Simulation summary

HSE06 on r2SCAN geometries gives a Zn atom (bonded to 4 O at 1.95 to 2.03 Å) (the lower in coupling of 2 such) in non-crystalline In-Zn oxide of metal composition In:Zn = 1:5 (defect-free, quenched sample 4) (remark: such values missed their lab check; a learned potential made the glass) a QCC C_Q for Zn-67 of -10.6 MHz.
a mean-field microkinetic model on optB88-vdW//rev-vdW-DF2 (worse than guessing on published processes) gives thermal ABC-type ALD of HfN (A = HfCl4, B = H2, C = NH3) on Hf/N-terminated HfN(100) (doses: 10 Pa for 2 s then 100 Pa for 10 s then 100 Pa for 10 s, with 5 s purges) (remark: this model missed its lab check; the model lacks some of a nitride's states, so a lack of growth may be false; no growth of HfN; that may be false, as this functional puts deposition too far uphill) a net Hf GPC at 400 °C of 0.0095 atoms/nm² and a net N GPC at 400 °C of 0.013 atoms/nm².
RPBE gives a 4-atom Nb cluster on Mo(110) (lowest form found, unreacted with the surface) (remark: the same calculation in r2SCAN+rVV10 missed its lab check) a −E_form per atom of the adsorbed cluster, relative to isolated adatoms (positive = stable) of 0.51 eV, an energy to remove one atom from the cluster as an isolated adatom of 0.88 eV, a formation energy per atom with respect to bulk metal of 0.18 eV, a binding energy per atom relative to free atoms (positive = bound) of 6.21 eV and a fragmentation energy into adsorbed clusters of 2 and 2 atoms of 1.00 eV.
PBEsol gives the band of the O-H stretch of OH bonded to two Al (2 modes per cell) at the reacting site after the step O-SiMe3* + ZnEt2 → O-ZnEt* + SiMe3Et (earlier: SiMe3(NMe2) binds at O-H and loses NMe2 as HNMe2) on hydroxylated α-Al2O3(0001) (15.3 bridging OH/nm²) (1.4 nm² cell) (remark: such values missed their lab check in r2SCAN+rVV10; another conformer than in r2SCAN+rVV10; the product may have lower forms) an intensity-weighted harmonic frequency ΣI_iω_i/ΣI_i of 3766 cm-1.
harmonic transition-state theory on RPBE//rev-vdW-DF2 gives the dissociation of adsorbed (CH3)2NNH2 to adsorbed N(CH3)2 and NH2 on the Ru(0001) surface with CO preadsorbed at a coverage of 9.8 nm⁻² (1.02 nm² cell) (remark: the layer rearranges into a higher form than its reference, and a lower one may exist; any barrier to entering the layer is left out; may be too fast, as any rise to the separated fragments isn't counted) a log10 of the unblocked reaction probability per gas-surface encounter at 300 °C (no blocking by the layer) of -23.5.
r2SCAN predicts that Pt on one Ni site paired with O displaced from the center of a second, vacant Ni site in nickel silicide NiSi in Pnma (MnP type structure, 96-site supercell, 3.63 Å apart, on lattice sites 2.69 Å apart, sharing no host neighbours, O beside 3 Si) (remark: not checked against measurements; may include binding to the vacancy beside O; the interaction reaches far, so further shells and periodic images may matter) has an E_bind (> 0 attractive, < 0 repulsive) of 0.090 eV.
r2SCAN gives an In atom (bonded to 6 O at 2.05 to 2.38 Å) in amorphous phase of In-Ga-Zn-O with 3:1:1 cation stoichiometry (defect-free, quenched sample 8) (remark: such values missed their lab check, which had only other elements; a learned potential made the glass) a ¹¹⁵In nuclear quadrupole coupling constant (C_Q) of 183 MHz and an asymmetry parameter of the nuclear quadrupole interaction of 0.50.
r2SCAN+rVV10 gives the reaction C2H4(g) → C2H4* (addition to dangling bonds; one C atom bonds to the bare site) at a bare Si atom on 3C-SiC(001)-2×1, otherwise covered with H (a neighbouring Si bears H, 1.52 nm² cell) a d(C-Si) of the new bond, product of 1.92 Å.
rev-vdW-DF2//r2SCAN+rVV10 gives the reaction Sc(CO)* + CO(g) → Sc(CO)2* at a top Sc atom (originally bonded to 6 F) on ScF3(100) at its sixfold site (1.62 nm² cell) (remark: not checked against measurements; a state may be metastable) an energy change on ligand uptake of 0.66 eV.
HISS gives the vacancy–lanthanum complex (V_O–La_Zr) in ordered Hf0.5Zr0.5O2 in Pc (on the O site with 1 Hf + 2 Zr neighbours at a mean 2.11 Å, net spin 1 μB at charge +2 and 0 μB at charge +1) (remark: from an extrapolated curve; such values missed their lab check) a Franck–Condon energy EFC in final charge state +2, from the ground-state geometry of initial charge state +1 of 1.34 eV and a SHR in charge state +2, from the geometry of charge state +1 of 40.
ωB97M-V//ωB97X-D3(BJ) predicts that gaseous Y(allyl)2 (name: bis(allyl)yttrium) (remark: not checked against measurements) has an IE_ad of 4.97 eV.
HSE06 on r2SCAN geometries predicts that an O atom (bonded to 3 In; 2.75 Å from the defect) at an O vacancy holding two H (charge 0; as two H on metals; the missing O was bonded to 4 In; nearest metals In at 2.2 Å, In at 2.2 Å, In at 2.2 Å, In at 2.4 Å and In at 3.7 Å) in non-crystalline In-Ga oxide of metal composition In:Ga = 3:1 (remark: such values missed their lab check; a learned potential made the glass) has a ¹⁷O C_Q of 5.37 MHz.
ωB97X-D3(BJ) predicts that the pre-reaction complex of the gas-phase protolysis Mo(OH)3Cl2 + H2O → Mo(OH)4Cl + HCl (doublet) has an entropy relative to the separated reactants at 298 K and 1 bar of -137.2 J/(mol K), a Hirshfeld partial charge summed over the first reactant's atoms of -0.17 e and a fragment spin population of reactant 1 of 0.99.
HSE06 on r2SCAN geometries predicts that an O atom (bonded to 3 Ga; 2.85 Å from the defect) (the lower in coupling of 2 such) at an O vacancy holding one H (charge +1; as H on metal; the missing O was bonded to 3 Ga; nearest metals Ga at 1.7 Å, Ga at 1.9 Å, Ga at 2.4 Å, Ga at 3.6 Å and Ga at 3.8 Å) in amorphous phase of In-Ga-Zn-O with 1:4:1 cation stoichiometry (remark: such values missed their lab check; a learned potential made the glass) has a ¹⁷O C_Q of 3.88 MHz.
HISS gives an O vacancy near the interface of amorphous ZrO2 on amorphous SiO2 (0.3 Å into the amorphous ZrO2 from interface 1) (remark: one site in one model; the glass itself may hold the carrier; the same calculation in HSE06 missed its lab check) a (0/-1) charge transition level above the a-ZrO2 VBM of 5.38 eV and a (-1/-2) charge transition level above the a-ZrO2 VBM of 5.50 eV.
r2SCAN-D4//ωB97X-D3(BJ) predicts that the gas-phase protolysis MoCp2Cl2 + HCl → MoCpCl3 + CpH (remark: the same calculation in ωB97M-V missed its lab check on transition metals' reaction enthalpies) has a reaction enthalpy ΔHr (298 K) of 25.2 kJ/mol.
ωB97M-V//r2SCAN+rVV10 with a CCSD(T) cluster correction gives the etch step (*O)2SiF2 + F(g) → (*O)SiF3 + *O• (F• breaking the Si-O back bond, from the Si side; once the site has reacted with 1 HF) on α-cristobalite SiO2(101) with 4.9 × 10¹⁴ F atoms per cm² (1.63 nm² cell) (remark: this method missed its lab check on barriers; a barrierless path may exist; a structure isn't fully relaxed; semilocal DFT tends to lower or remove radicals' barriers) an apparent activation barrier relative to the separated reactants of 0.32 eV.
binary-encounter-Bethe (BEB) theory on G0W0 levels//ωB97X-D3(BJ) gives gaseous Pt(CO)2(OH2) (name: aquadicarbonylplatinum) (remark: not checked against measurements) a total electron ionization (EI) cross-section maximum of 16.3 Å² and an electron energy at which the ionization cross section peaks of 82 eV.
G0W0@ωB97X-D3(BJ)//ωB97X-D3(BJ) predicts that gaseous InH(OtBu) (name: (tert-butoxo)hydridoindium) (remark: not checked against measurements) has a binding energy of occupied level 7, counted from the highest, with levels of like energy grouped of 12.3 eV, a binding energy of occupied level 8, counted from the highest, with levels of like energy grouped of 13.1 eV, a binding energy of occupied level 9, counted from the highest, with levels of like energy grouped of 13.5 eV, a binding energy of occupied level 10, counted from the highest, with levels of like energy grouped of 14.0 eV, a binding energy of occupied level 11, counted from the highest, with levels of like energy grouped of 15.3 eV and a binding energy of occupied level 12, counted from the highest, with levels of like energy grouped of 15.6 eV.
r2SCAN+rVV10 predicts that the reaction N(g) → N(surface) on initially clean Rh(111) after adsorption of 16.1 N atoms per nm² (0.75 nm² cell) (remark: this method missed its lab check; a rebuilt layer, which a real surface needn't reach; r2SCAN+rVV10's magnetism here may be an artefact) has an average reaction energy from zero to this coverage of -4.44 eV.
LDA predicts that Sr-substituted polar orthorhombic Hf0.5Zr0.5O2 with Sr on 3.12% of cation sites and 1.56% of the O sites vacant to compensate it ((001) film at +1% biaxial strain, one quasi-random Zr16Hf15SrO63 cell, uniform polarization reversal through the tetragonal structure) (remark: not checked against measurements) has a barrier height for polarization switching of 53.6 meV per formula unit, an energy of the polarization-reversed state with respect to the starting state, for a fixed dopant arrangement of 24.2 meV per formula unit and a ferroelectric polarization Ps along c, half of the total reversal 2P_s of 48.6 μC/cm².
transition-state theory with Eckart tunneling on ωB97M-V//ωB97X-D3(BJ) predicts that the gas-phase protolysis Al(CH3)3 + HBr → Al(CH3)2Br + CH4 (remark: this method missed its lab check on rates; overstated, as the saddle lies below the reactants) has a log₁₀ reaction probability per collision (100 °C, high-pressure limit) of -4.0, a log₁₀ reaction probability per collision (200 °C, high-pressure limit) of -3.9, a log₁₀ reaction probability per collision (300 °C, high-pressure limit) of -3.8 and a log₁₀ reaction probability per collision (400 °C, high-pressure limit) of -3.7.
transition-state theory on HSE06-D3(BJ)//r2SCAN+rVV10 gives the reaction Ga(CH3)3(g) + NH2* → NH(Ga(CH3)2)* + CH4(g) (exchange with a surface group; the two bonds swap partners) at a surface In atom on otherwise hydrogen-covered InN(0001) surface (H on three top atoms in four, a neighbouring In bears H, 1.30 nm² cell) (remark: not checked against measurements; other bonds change too; the surface rearranged as it relaxed) a log10 of the reaction rate per free site in s⁻¹ from the gas at 1 Torr and 400 °C of -2.4, a log10 of the reaction rate per free site in s⁻¹ from the gas at 1 Torr and 550 °C of -1.9 and a log10 of the reaction rate per free site in s⁻¹ from the gas at 1 Torr and 700 °C of -1.5.
r2SCAN + T-matrix and Boltzmann transport predicts that interstitial Mg in ZnInGaO4 in R3m (ordered model, charge +2, no free-carrier scattering, 1e20 defects/cm³) (remark: this method missed its lab check on dopants that give free carriers; the defect's scattering is probably a little low; the real, disordered material conducts heat much less well) has a mean phonon-defect scattering rate at 0.5 THz (force-constant perturbation only) of 0.034 ns⁻¹, a mean phonon-defect scattering rate at 1 THz (force-constant perturbation only) of 0.52 ns⁻¹, a mean phonon-defect scattering rate at 1.5 THz (force-constant perturbation only) of 3.5 ns⁻¹ and a mean phonon-defect scattering rate at 2 THz (force-constant perturbation only) of 11 ns⁻¹.
optB88-vdW//rev-vdW-DF2 gives the reaction Ni(dmap)2(g) + 1/2 [Al(N(CH3)2)3]2(g) → Ni(s) + Al(N(CH3)2)2(dmap)(g) + Hdmap(g) + CH3NCH2(g) (Hdmap: 1-dimethylamino-2-propanol, dmap: 1-dimethylamino-2-propoxide) (remark: this method missed its lab check, putting depositions too far uphill) an electronic reaction energy ΔEr of 0.26 eV, a thermodynamic driving force as ΔG of reaction at 200 °C, each gas at 1 bar of -1.35 eV, a thermodynamic driving force as ΔG of reaction at 300 °C, each gas at 1 bar of -1.66 eV and a thermodynamic driving force as ΔG of reaction at 400 °C, each gas at 1 bar of -1.97 eV.
r2SCAN+rVV10//rev-vdW-DF2 predicts that HN(CH3)2/D0_23-ZrAl3(110) (Al-terminated) (remark: the same calculation in rev-vdW-DF2 missed its lab check) has an adsorption energy ΔE_ads (exothermic negative) of -1.35 eV and a formation energy relative to CH4(g), NH3(g) and H2(g) of 0.76 eV.
r2SCAN gives an O atom (neighbours Zn at 1.96 Å (which has 4 O), Zn at 2.02 Å (4 O), Zn at 2.08 Å (3 O), In at 2.26 Å (6 O); 2.35 Å from the defect) at an O vacancy (charge 0; the missing O was bonded to 4 Zn; nearest metals Zn at 1.6 Å, Zn at 1.6 Å, Zn at 1.7 Å, Zn at 2.1 Å and Ga at 3.5 Å) in amorphous phase of In-Ga-Zn-O with 5:1:6 cation stoichiometry (remark: such values missed their lab check; a learned potential made the glass) a ¹⁷O C_Q of -1.57 MHz and an asymmetry parameter of the nuclear quadrupole interaction of 0.48.
ωB97M-V/SMD//B3LYP-D4 with no outer waters gives the aqueous conversion of [Ti(C3H2O4)2(OH)(H2O)]⁻ (octahedral, singlet, ligand bound by 4 carboxyl O) to [Ti(C3H2O4)2(OH)]⁻ (square pyramidal, singlet, ligand bound by 4 carboxyl O) (balanced by liquid water; ligand, in any protonation state: malonate) (remark: not checked against measurements) a ΔG⦵ at 25 °C of 14.1 kJ/mol.
r2SCAN+rVV10 with HSE06 band edges gives Er on Mg's site in Mg3CdTe4 in P-43m (an ordered alloy) (remark: the carriers may be the host's own; this method missed its lab check) a highest stable charge q of 1 e.
r2SCAN+rVV10 on r2SCAN geometries predicts that cleavage through a sheet of Si on Ti sites in the (100) plane of TiN in Fm-3m (2.79 Si per nm² or 1 per 4 primitive cells of the plane, neutral cell, cut between atomic planes 2.12 Å apart, with Ti and N outermost on both sides) (remark: not checked against measurements) has a change in work of separation per Si solute atom vs. the undoped crystal, without surface relaxation of -0.05 eV, a maximum traction under rigid separation (estimated at the r2SCAN peak-traction opening) of 35.0 GPa and a relative change in peak traction compared with the pure crystal, estimated at the r2SCAN peak opening of 3.1 %.
r2SCAN+rVV10 gives an N atom (in C4H12NSi; bonded to 2 C and Si) of the adsorbed product of the step Ge-H* + SiH2(NEt2)2 → Ge-SiH2(NEt2)* + HNEt2 on H–Ge(100)(2×1) with one Ge–H bond per dimer atom (coverage 0.78 per nm²) (remark: the product may have lower forms) an interatomic distance between bonded N and C atoms of 1.46 Å, an interatomic distance between bonded N and Si atoms of 1.71 Å and a vertical offset Δz from the highest non-H atom of the pre-adsorption surface of 3.2 Å.
LC-ωPBE-D3(BJ)/SMD//B3LYP-D4 predicts that the aqueous cleavage of the Si-N bond of Si(NH2)2(OH)-NHSiH3 (a cluster model of silicon nitride) by HF2⁻ (no further explicit waters, etchant at 1 mol/L, associative path) (remark: this method missed its lab check; probably overstates the barrier, as another protonated group would leave first; with so few waters the barrier may be far off; ωB97M-V's Si-N barriers are far below those from measured etch rates) has an activation free energy at 25 °C (largest rise from the reactants or any earlier minimum) of 77.0 kJ/mol and a decadic logarithm of the Eyring–Polanyi rate per bond in s⁻¹ at 25 °C with etchant at 1 mol dm⁻³ of -0.7.